First-principles data

adsorbed SiHI2 on the Si-terminated tetragonal-phase WSi2(112) slab with a preadsorbed CH coverage of 6.4 nm⁻², periodic surface cell of 1.24 square nanometres by r²SCAN+rVV10//rev-vdW-DF2 (remark: the same calculation in rev-vdW-DF2 missed its lab check on clean surfaces; the surface itself rearranges; the layer rearranges into a higher form than its reference, and a lower one may exist) => formation energy (against HI(g), SiH4(g) and H2(g)) -2.34 eV
clean Si0.5Ge0.5(100)-p(2×2) surface with buckled dimers, one impact of a neutral 35 eV Ar atom, θi = 0°, aim point 0.1 Å off the centre of the largest gap between the top atoms, impact parameters 0.51 Å to Ge (2.9 Å below the top) and 1.52 Å to Ge (4.3 Å below the top), T = 0 K, depth zero at the host's topmost atom and positive inward by r²SCAN molecular dynamics (remark: one trajectory, not a mean) => kinetic energy of the slab (at 1 fs) 0.00 eV, kinetic energy of the slab (at 6 fs) 0.00 eV, kinetic energy of the slab (at 11 fs) 0.00 eV, kinetic energy of the slab (at 16 fs) 0.01 eV, kinetic energy of the slab (at 21.2 fs) 0.05 eV, kinetic energy of the slab (at 26.8 fs) 0.46 eV
Si(100)-(2×1), with one Cl on each dimer atom, etch step (*Si)2(*SiCl)SiCl + Cl(g) → (*Si)(*SiCl)SiCl2 + *Si• (Cl• breaking the Si-Si back bond; biaxially strained by -2%), 1.14 nm² cell by HSE06-D3(BJ)//r²SCAN+rVV10 (remark: this method missed its lab check on barriers; a barrierless path may exist; a lower path may exist; semilocal DFT tends to lower or remove radicals' barriers; the saddle may be that of another motion; without the halogen atom's spin-orbit coupling) => transition-state energy (relative to the separated reactants) 0.05 eV
Co substituting for Ti at the coincidence interface of C54 TiSi2(001) with Ti-terminated TiN(111), one solute atom per 1.38 nm², matched at 7:19 surface cells, rotated by 4.2°, TiN strained by -3.1% and -3.6%, with a the shortest axis and c the longest by RPBE (remark: not checked against measurements; an idealized interface, with no sites tried inside the TiN; the host has moments that may be an artifact; the interface was relaxed in a higher electronic state) => segregation energy from a substitutional site in bulk TiSi2 (negative if bound) (most stable site) -1.61 eV
I-elimination step cyclo[C(CH2CH3)(SiI2)CHCHCHCH]* → cyclo[C(CH2CH3)(SiI)CHCHCHCH]* + I* on a CoSi2(110) slab with Co/Si termination by harmonic transition-state theory on optB88-vdW//rev-vdW-DF2 (remark: the same calculation in rev-vdW-DF2 missed its lab check on barriers) => log10 of the forward rate constant in s⁻¹ (200 °C) 13.0, log10 of the forward rate constant in s⁻¹ (300 °C) 13.1, log10 of the forward rate constant in s⁻¹ (400 °C) 13.1, log10 of the backward rate constant in s⁻¹ (300 °C, per site at unit coverages) 8.9
monoclinic ZrO2 (P21/c), Nb on Zr's site next to Sc on Zr's site, charge +1, spin 1/2, about C1 symmetry, nucleus: O with 3 Zr at 2.06 to 2.23 Å, 2.61 Å from the atom with the most spin by DD-PBE0 on HSE06 geometries (remark: a lower, rearranged state exists) => isotropic ¹⁷O hyperfine coupling a -15.7 MHz, axial ¹⁷O hyperfine coupling b (A∥ = a + 2b) -15.0 MHz, quadrupole coupling eQVzz/h of ¹⁷O -1.93 MHz, net spin on the atom (in its Voronoi cell) 0.088 electrons
amorphous In-Ga-Zn oxide (In:Ga:Zn = 3:1:1), O atom (bonded to 2 In and 1 Zn; 3.52 Å from the defect) at an O vacancy holding one H (charge -1; as H on metal; the missing O was bonded to 2 In and 2 Zn; nearest metals Zn at 1.8 Å, Zn at 1.9 Å, In at 2.1 Å, In at 2.6 Å and Zn at 3.7 Å) by HSE06 on r²SCAN geometries (remark: such values missed their lab check; a learned potential made the glass; it may ionize in a larger cell; metals trap two of the electrons, and in HSE06 such forms are almost never as stable as charge +1) => quadrupole coupling C_Q of ¹⁷O 4.83 MHz
amorphous Ga-Zn oxide (Ga:Zn = 1:1), Ga atom (bonded to 4 O; 3.27 Å from the defect) at an O vacancy (charge +2; the missing O was bonded to 4 Zn; nearest metals Zn at 2.3 Å, Zn at 2.5 Å, Zn at 2.7 Å, Zn at 2.7 Å and Ga at 3.3 Å) by r2SCAN meta-GGA (remark: such values missed their lab check; a learned potential made the glass) => quadrupole coupling C_Q of ⁷¹Ga -16.6 MHz, field-gradient asymmetry η 0.39
HCl-mediated In–N bond scission in the InN model cluster In(OH)2(H2O)-NHIn(OH)2(H2O) in water, 3 extra explicit H2O, [preassociated etchant] = 1 M, via initial coordination of the entering group to the metal by PBE0-D3(BJ)/SMD//B3LYP-D4 (remark: this method missed its lab check; the change with temperature is unreliable; the metal has fewer neighbors than in many solids, so may react far more easily than its film; the metal may hold too few waters; ωB97M-V's barriers on metals are below measured ones; forms with a further bridge, which can be much lower, were left out) => log10 of the Eyring rate per bond in s⁻¹ (80 °C, 1 mol/L of preassociated etchant) 4.5
Nb impurity at the Sigma 11 (113) symmetric tilt boundary about [1-10] in fcc Ir, one impurity atom per 0.86 nm² by r2SCAN meta-GGA (remark: this method missed its lab check) => segregation energy from a substitutional site in bulk Ir (negative if bound) (most stable site) -0.09 eV
a-In-Ga-Zn-O (In:Ga:Zn = 4:2:3) containing an Cl_i defect, mean across sites by r2SCAN meta-GGA (remark: a learned potential made the glass; not checked against measurements; a lower hop is often missed; one hop doesn't show how mobile it is) => lowest single-hop barrier (charge -1, Cl moves to another place) 1.12 eV
the reaction HCN* → CH* + N* on Si-terminated NbSi2(10-12) precovered with 3.9 Cl per nm², 1.53 nm² cell by harmonic transition-state theory on optB88-vdW//rev-vdW-DF2 (remark: the same calculation in rev-vdW-DF2 missed its lab check on clean surfaces' barriers; the barrier may be far too high, as the path may not begin at the reactant's lowest pose) => log10 of the forward rate constant in s⁻¹ (200 °C) 1.3, log10 of the forward rate constant in s⁻¹ (300 °C) 3.4, log10 of the forward rate constant in s⁻¹ (400 °C) 4.9, log10 of the backward rate constant in s⁻¹ (300 °C, per site at unit coverages) -6.3